r²SCAN predicts that the (110) facet of B₂AsP (I4̄2d) (terminated by B₂AsP over B₂AsP, from the bulk band edges) has an electron affinity of 4.08 eV.
r²SCAN gives the (101̄) facet of Sr₂RhSbO₆ (P2₁/c) (terminated by 2 O over O, from the bulk band edges) a valence band maximum below the vacuum level of 4.95 eV.
r2SCAN+U gives the (101̄1) facet of huntite-type CeSc₃(BO₃)₄ (terminated by 2 O over Sc, from the bulk band edges) a valence band maximum below the vacuum level of 5.17 eV.
r²SCAN gives the Zn_Si-P_Si associate in diamond cubic Si a ΔE relative to the closest pair (lowest found, q = -1, d = 3.85 Å) of 0.65 eV, a ΔE relative to the closest pair (lowest found, q = -1, d = 4.52 Å) of 0.80 eV and a ΔE relative to the closest pair (lowest found, q = -1, d = 5.45 Å) of 0.86 eV.
r2SCAN with HSE06 band edges gives the point defect P_Si in cubic perovskite SrSiO₃ a transition level (+1/−1) above Ev of 3.71 eV and a transition level (+1/−1) below Ec of 1.00 eV.
r²SCAN predicts that the Si_Hf-Mg_Hf associate in monoclinic HfO₂ (P2₁/c) (remark: some electrons of Mg_Hf–Si_Hf(-3) may be the host's own; some electrons of Mg_Hf–Si_Hf(-4) may be the host's own; Mg_Hf–Si_Hf(-4) may not be converged) has a transition level (−3/−4) above Ev of 4.90 eV.
r2SCAN with HSE06 band edges predicts that Sb on Te's site in marcasite-type RuTe2 (Pnnm) (in the growth that favours it most) (remark: further charges may be stable) has a formation energy (charge -1, Fermi level at VBM) of 0.59 eV.
r²SCAN gives the (101̄1) facet of Sc₂ZrO (P6₃/mmc) (terminated by Zr over Sc and O) a work function Φ of 3.45 eV.
r2SCAN+rVV10 gives RhBrCl2 (C2/m) a theoretical single-layer band gap of 1.90 eV and a theoretical lowest single-layer direct bandgap of 1.97 eV.
r2SCAN with HSE06 band edges predicts that the point defect P_Si in wurtzite-stannite Cu₂MgSiSe₄ (growth conditions giving the lowest defect formation energy) has an E_form (EF at midgap) of 2.00 eV.
HSE06 predicts that C on Al's site next to Ge on Al's site in alpha-Al2O3 (R-3c) (remark: C_Al–Ge_Al(-4) can rearrange into a lower defect; C_Al–Ge_Al(-4) has rearranged away from the named sites; the host may rearrange around C_Al–Ge_Al(-4); C_Al–Ge_Al(-4) may not be converged) has a net spin moment at charge -4 of 0 μ_B.
r2SCAN+rVV10 with HSE06 band edges gives interstitial K in K4GeSe4 (P-43n) (in the growth that favours it most) a formation energy (charge +1, Fermi level at VBM) of -0.40 eV.